Simulation summary

dimerized (100) face of Si0.5Ge0.5 (2×1 reconstruction, every dimer atom singly Cl-terminated), reaction Cl* + SiH3Me → H* + SiH2MeCl (SiH3Me = methylsilane), 1.22 nm² supercell by rev-vdW-DF2//r2SCAN+rVV10 (remark: not checked against measurements; one random arrangement of the alloy) → ΔEr for forming the adsorbed products from the non-interacting reactants -0.29 eV, reaction energy from the separated reactants to the separated products -0.29 eV, byproduct desorption energy, E_des 0.00 eV
zinc-blende ZnS(110), with one H2S for each top Zn, a third of them split into SH and H, etch step *Zn + *SH + HBr(g) → *Zn-Br + H2S(g) (HBr turning SH into H2S), 1.22 nm² surface cell by rev-vdW-DF2//r2SCAN+rVV10 (remark: not checked against measurements; the product is barely a minimum; the reference surface relaxed to a lower form) → reaction energy before product desorption, relative to the separated reactants -0.09 eV